INaPbS (space group R3m); r²SCAN+rVV10; energy separation between the two highest valence bands: 0.57 eV
C19H19NO (space group Cc); r²SCAN+rVV10; energy separation between the two highest valence bands: 0.02 eV
Dy6O12Te (space group R-3); r²SCAN; energy separation between the two highest valence bands: 0.00 eV
Na6Se7Sn2 (space group C2/c); r²SCAN+rVV10; energy separation between the two highest valence bands: 0.00 eV